Calculated properties

At the r2SCAN+rVV10 level, the neutral silver vacancy in CuAu-ordered InAgSe2 shows a ΔM_tot per vacancy of 0.00 μ_B.